Computed values

Formula  Symmetry  System  Theory  Remark  Result
loss of one I atom from adsorbed SiHI3 to the surface, forming SiHI2* and I*, on Si-terminated Mo5Si3(110)  -  -  harmonic transition-state theory on RPBE//rev-vdW-DF2  it probably has a faster way to split; DFT didn't follow the whole path  log₁₀(k_−1/s⁻¹), reverse step, per site with θ = 1 for each reacting adsorbate, T = 300 °C -7.7; log10 of the reactive uptake coefficient per gas-surface collision at T = 300 °C -10.4
CH3CH2OH* → CH3CHOH* + H* on Mo(110) precovered with 5.3 I/nm²  -  1.12 nm² cell  harmonic transition-state theory on RPBE//rev-vdW-DF2  the barrier may be too high, as the path starts above the reactants' lowest state  log10 of the reactive sticking probability at 300 °C, assuming no blocking by the layer -16.7
the gas-phase protolysis TiCpCl3 + HBr → TiCpBrCl2 + HCl  -  -  transition-state theory with Eckart tunneling on PW6B95-D3(BJ)//ωB97X-D3(BJ)  the same calculation in ωB97M-V missed its lab check on rates  base-10 logarithm of the limiting high-pressure rate constant k_∞ in cm³ molecule⁻¹ s⁻¹ at 100 °C -21.7; base-10 logarithm of the limiting high-pressure rate constant k_∞ in cm³ molecule⁻¹ s⁻¹ at 200 °C -20.1; base-10 logarithm of the limiting high-pressure rate constant k_∞ in cm³ molecule⁻¹ s⁻¹ at 300 °C -19.1; base-10 logarithm of the limiting high-pressure rate constant k_∞ in cm³ molecule⁻¹ s⁻¹ at 400 °C -18.3
reaction Ir(EtCp)(cod)* → Ir(EtCp)* + cod* on Ir(211) precovered with 7.7 CO per nm²  -  1.82 nm² cell, cod: 1,5-cyclooctadiene  harmonic transition-state theory on RPBE//rev-vdW-DF2  the path may rise further; only an estimate, as no saddle converged; may be too fast, as any rise to the separated fragments isn't counted; the reactant is unbound in this method, so this means little  log10(k_f/s⁻¹) at 200 °C -35.9; log10(k_f/s⁻¹) at 300 °C -27.2; log10(k_f/s⁻¹) at 400 °C -21.1
amorphous In-Zn-O with In:Zn = 5:1  -  O atom (bonded to 4 In; 3.17 Å from the defect) at an O vacancy with one H 2.3 Å away (charge -1; as H on metal; the missing O was bonded to 1 In and 2 Zn; the metals nearest to the vacant site are Zn at 1.5 Å, Zn at 1.6 Å, In at 1.8 Å, In at 3.0 Å and In at 3.7 Å)  LAK on r²SCAN geometries  such values missed their lab check; a learned potential made the glass; it may ionize in a larger cell; metals trap two of the electrons, and in HSE06 such forms are almost never as stable as charge +1  ¹⁷O QCC (C_Q) 1.76 MHz
shorted MIM capacitor with a wurtzite Al0.67Sc0.33N(0001) dielectric and Mo(110) electrodes  -  8 cation planes thick, ordered alloy with zigzag chains of the rarer cation, bcc Mo strained to fit the film, abrupt single-domain model, with 1/3 H added for each outermost cation at its top interface, polarized toward the top interface, at the interface that the polarization points toward  r²SCAN+rVV10  not checked against measurements  areal number density of film Sc to electrode Mo contacts 15.7 per nm²; shortest distance from a film scandium atom to an electrode molybdenum atom 2.84 angstrom; average Sc(film)–Mo(electrode) contact distance 3.55 angstrom
Ru(dmbd)(CO)3* → Ru(CH3C(CH2)C(CH2)CH2)(CO)3* + H* on Ru(10-15) with 5.9 NH nm⁻² preadsorbed  -  1.69 nm² cell, dmbd: 2,3-dimethylbutadiene  rev-vdW-DF2  this method missed its lab check on clean surfaces' barriers; the barrier may be far too high, as the path may not begin at the reactant's lowest pose; the layer rearranges into a higher form than its reference, and a lower one may exist; the search may have missed a lower arrangement of the layer; further bonds break past the saddle  E_a,app (from the gas-phase reactant) -2.67 eV
amorphous indium gallium zinc oxide with an atomic ratio of In:Ga:Zn = 3:1:1  -  Ga atom (bonded to 4 O; 2.57 Å from the defect) at interstitial H (charge -1; as a hydroxyl; nearest metals Ga at 2.6 Å, Ga at 2.7 Å, In at 2.7 Å, In at 2.8 Å and In at 3.2 Å)  HSE06 on r²SCAN geometries  such values missed their lab check; a learned potential made the glass; metals trap two of the electrons, and in HSE06 such forms are almost never as stable as charge +1  C_Q(⁷¹Ga) -16.0 MHz
initially bare NiAl(110), then modified (added Cl: 4.3 per nm²)  -  recoil ejection of Al from the surface, kick along the outward normal to the Al atom, which has 6 Al-Ni, 4 Al-Al and 1 Al-Cl bonds to the surface and lies 1.92 Å below the highest atom, 0.92 nm² cell at 0 K, one trajectory after a recoil of 9.264 eV  r²SCAN molecular dynamics  -  Al kinetic energy perpendicular to the surface at 6.7 fs 8.57 eV; Al kinetic energy perpendicular to the surface at 13.94 fs 6.43 eV; Al kinetic energy perpendicular to the surface at 22.16 fs 4.54 eV; Al kinetic energy perpendicular to the surface at 30.9 fs 3.76 eV; Al kinetic energy perpendicular to the surface at 40.14 fs 3.30 eV; Al kinetic energy perpendicular to the surface at 51.67 fs 2.82 eV
amorphous indium gallium zinc oxide with an atomic ratio of In:Ga:Zn = 1:2:1  -  In atom (neighbours O at 2.09, 2.11, 2.15, 2.17 and 2.34 Å; nearest metal Ga at 3.04 Å; 4.83 Å from the defect) at an O vacancy with two H 2.4 and 2.7 Å away (charge +1; as H2; the missing O was bonded to 1 In, 1 Ga and 1 Zn; the metals nearest to the vacant site are Ga at 2.0 Å, Zn at 2.0 Å, In at 2.9 Å, Ga at 3.1 Å and Ga at 3.2 Å)  HSE06 on r²SCAN geometries  a learned potential made the glass; this form is never the stable one in HSE06  s contribution to the local spin moment in the PAW sphere 0.004 electrons; p-orbital spin population in the atom's PAW sphere 0.000 electrons; d contribution to the atomic spin moment inside the PAW sphere 0.000 electrons
a single H adatom on bare α-quartz SiO2(0001), closed by siloxane bridges  -  -  r²SCAN+rVV10  -  shortest distance to an O atom at the transition state of the lowest-barrier hop 2.98 angstrom; adatom height at the transition state of the easiest hop, relative to the clean surface's outermost atom 2.66 angstrom; q_Bader at the saddle point of the easiest hop 0.01 e; adatom local spin magnetic moment, magnitude, by Hirshfeld analysis at the saddle of the minimum-barrier hop 0.94 Bohr magnetons
rutile TiO2  P42/mnm  Fe on Ti's site, net spin 4 μB at charge 0 and 5 μB at charge -1  HISS  a lower electronic state was found; depends on the cell's size; such values missed their lab check  vertical emission energy for recombination of a conduction band electron with the defect in charge state 0 2.00 eV
amorphous indium gallium zinc oxide with an atomic ratio of In:Ga:Zn = 5:1:3  -  In atom (bonded to 5 O; 3.16 Å from the defect) at interstitial H (charge -1; as H on metal; nearest metals Zn at 1.7 Å, In at 1.9 Å, Zn at 2.6 Å, In at 3.2 Å and In at 3.3 Å)  DFT (r2SCAN)  not checked against measurements; a learned potential made the glass; usually not the lowest form at this charge; includes a lasting rearrangement of the glass; without the cell's charged background, about 0.2 eV higher per unit of positive charge; with the core hole its sign may differ  initial-state ΔBE(In 1s) vs. the In mean in the defect-free film 0.01 eV; defect-induced initial-state shift in the In 1s binding energy of the same atom -0.07 eV
an SnS-type monolayer of SiGeSe2 (Si and Se above, Ge and Se below)  -  relaxed from a polar start  HSE06 on r²SCAN+rVV10 geometries  not checked against measurements; another form is lower than the polar one  in-plane component of the 2D polarization 555 pC/m; out-of-plane electrostatic potential difference Δφ, vacuum above minus below -0.526 V; cation effective charge over the full polar displacement 4.4 e
pre-reaction complex of the gas-phase insertion WCl5 + GeH2 → W(GeH2Cl)Cl4  -  doublet  ωB97M-V//ωB97X-D3(BJ)  not checked against measurements; strong spin-orbit coupling is left out  H − H(separated reactants) at 298 K -112.5 kJ/mol
baddeleyite-type HfO2  -  Sc_Hf-W_Hf associate, charge 0, spin 1/2, about C1 symmetry, nucleus: O with 1 W at 1.98 Å, 1 Hf at 2.06 Å and 1 Sc at 2.09 Å, 1.98 Å from the atom with the most spin  hybrid DFT (HSE06)  -  ¹⁷O isotropic hyperfine coupling constant 0.79 MHz; ¹⁷O anisotropic HFCC A_aniso (A∥ = A_iso + 2A_aniso) -4.75 MHz; ¹⁷O NQCC -2.78 MHz; quadrupole asymmetry parameter 0.59; atomic spin population (Voronoi partitioning) 0.030 electrons; p-orbital spin population in the atom's PAW sphere 0.007 electrons